Task: estimate the r²SCAN result for intermetallic TiFePd₁₄ in P4/mmm, tetragonal.
Answer: E_f -0.23 eV per atom

Q: What does r²SCAN give for barium nickel arsenide (BaNi₆As₂) in P4/mmm, tetragonal?
A: The width of the energy range where the principal components of Re ε differ in sign is 0.00 eV and the absorptive part ε_2 of the interband dielectric function averaged from 800 to 2500 nm is 39.